When the gas-phase conversion of GeH₄ to GeH₃SiCl₃ via silylation by Si₂Cl₆ with release of SiHCl₃ is calculated with CCSD(T)//ωB97X-D3(BJ) (remark: not checked against measurements), the reaction enthalpy at 298 K is -19.8 kJ/mol.